First-principles data

| formula | case | theory | remark | result |
|---|---|---|---|---|
| α-cristobalite SiO₂(101) surface with 4.9 single silanol groups per nm² | band of the symmetric C-H stretch of CH3 bonded to N (4 modes per cell) at the reacting site after the step O-H* + HfCp(NMe2)3 → O-Hf(C5H5)(NMe2)2* + HNMe2, 1.6 nm² cell | rev-vdW-DF2 | not checked against measurements; the product may have lower forms | infrared intensity (per cell, field normal to the surface) 45 km/mol |
| bare alpha-Al₂O₃ (0001) | O atom (in C5H7O2; bonded to C, and to Al of the surface; accepting an H bond from O; one of 2 alike) of reacted acetylacetone (enol) (split into C5H7O2 (on Al) and H (on O)), coverage 0.73 per nm² | r2SCAN on r2SCAN+rVV10 geometries | other products may be lower | Bader charge of O (ground state) -1.33 e; Bader charge of O (with the core hole, counting its charge) -0.78 e; adsorbate's gain of Bader electrons with the core hole (which overstates the charge transfer) 0.14 |
| Al(C₂H₅)₃I(ads) → Al(C₂H₅)₃(ads) + I(ads) on Al-terminated θ-phase CuAl₂(001) | - | RPBE//rev-vdW-DF2 | only an estimate, as no saddle converged | activation barrier from the adsorbed reactant 0.35 eV |
| an interstitial O2 molecule in amorphous InGaZnO4 of low density (5.24 g/cm³) | at a site beside a void where it rests at charge 0 as a triplet O2 molecule, with O bonded to no metal, and O bonded to no metal | HSE | a learned potential made the glass; not checked against measurements, and a related check on crystals missed; one site in one model | transition level below conduction band (0/-2) 0.21 eV; transition level below conduction band (0/-1) -0.27 eV; transition level below conduction band (-1/-2) 0.68 eV |